| Compound | Functional | Remark | Result |
|---|---|---|---|
| a-SiO2-Ta2O5-Y2O3 (29.7 mol% Ta2O5 and 8.3 mol% Y2O3, balance SiO2) | a learned potential | - | density 4.747 g/cm³; number density 66.483 atoms/nm³; mean coordination of the cations 4.921 |
| amorphous La59Ti28Al8Hf5 oxide | r²SCAN+rVV10 | a learned potential made the glass | density 5.70 g/cm³ |
| amorphous ZnO/In2O3/Ga2O3-doped SnO2 (6.6 mol% ZnO, 6 mol% In2O3 and 3.3 mol% Ga2O3) | r²SCAN+rVV10 | a learned potential made the glass | density 6.504 g/cm³; Young's modulus 121.191 GPa; mean coordination of the cations 5.743; mean bond length 2.068 Å; formation energy -1.749 eV/atom |
| Zr29Y27Cu22Ti22 metallic glass | r2SCAN | a learned potential made the glass | density 5.715 g/cm³; mean coordination 12.05; mean bond length 3.126 Å; formation energy 0.065 eV/atom |
| amorphous Ge43Se38Te19 | r²SCAN+rVV10 | a learned potential made the glass | density 4.893 g/cm³; Young's modulus 24.477 GPa; mean coordination 2.827; mean bond length 2.523 Å; formation energy -0.091 eV/atom |
| amorphous Ge43Si21S36 | r²SCAN+rVV10 | a learned potential made the glass | density 3.409 g/cm³; Young's modulus 50.426 GPa; mean coordination 3.257; mean bond length 2.341 Å; formation energy -0.161 eV/atom |
| a-SiO2-B2O3-CaO-Al2O3 (28 mol% CaO, 17.8 mol% B2O3 and 9.6 mol% Al2O3, balance SiO2) | r²SCAN+rVV10 | a learned potential made the glass | density 2.465 g/cm³; Young's modulus 59.637 GPa; mean coordination of the cations 4.253; mean bond length 1.846 Å; formation energy -2.997 eV/atom |
| a-In2O3-SnO2-WO3 (27.7 mol% SnO2 and 18.5 mol% WO3, balance In2O3) | r²SCAN+rVV10 | a learned potential made the glass | density 7.02 g/cm³ |
| amorphous Zr73Hf19Si8 oxide | r²SCAN+rVV10 | a learned potential made the glass | density 6.00 g/cm³ |
| amorphous Si95Al5 oxide | a learned potential | - | density 2.218 g/cm³; number density 66.642 atoms/nm³; mean coordination of the cations 3.993 |
| a-TiO2-PbO (40 mol% PbO, balance TiO2) | r²SCAN+rVV10 | a learned potential made the glass | density 5.95 g/cm³ |
| a-Te58Sb26Se16 | r²SCAN+rVV10 | a learned potential made the glass | density 5.733 g/cm³; Young's modulus 21.272 GPa; mean coordination 2.497; mean bond length 2.824 Å; formation energy -0.010 eV/atom |